Ge(100)-(2×1), with one SH and one H on each dimer, and every SH on the same side of the row, reaction S-H* + ZnEt2 → S-ZnEt* + C2H6 (first ligand exchange), 1.28 nm² cell by ωB97M-V//r2SCAN+rVV10 with a CCSD(T) cluster correction (remark: not checked against measurements) → adsorption energy before reaction (negative if bound) -0.69 eV, reaction energy (from the separated reactants to the separated products) -1.74 eV, reaction energy (from the separated reactants to the adsorbed products, before desorption) -2.01 eV, desorption energy of the gaseous product 0.27 eV
a rearranged form of bare monoclinic ZrO2(001), after replacing 5.6 O per nm² by S, 1.07 nm² cell by HSE06//r2SCAN+rVV10 (remark: a rebuilt layer, which a real surface needn't reach) → highest occupied level of the slab's upper half (relative to vacuum) -7.51 eV, lowest unoccupied level of the slab's upper half (relative to vacuum) -4.40 eV